Simulation summary

r²SCAN run on O dangling bond (backed by one Si) with added CH3 near the interface of SiO2 on Si0.75Ge0.25(001) strained to Si, 5.4 Å into the amorphous SiO2 from interface 1 (remark: one site in one model; the site was built around H, so may be tight; a lower structure may be missing; not checked against measurements) finished: binding energy (positive if bound) relative to a free CH3 radical (Fermi level at the VBM of Si0.75Ge0.25) = 3.33 eV, binding energy (positive if bound) relative to a free CH3 radical (Fermi level at mid-gap of Si0.75Ge0.25) = 3.05 eV, binding energy (positive if bound) relative to a free CH3 radical (Fermi level at the CBM of Si0.75Ge0.25) = 2.76 eV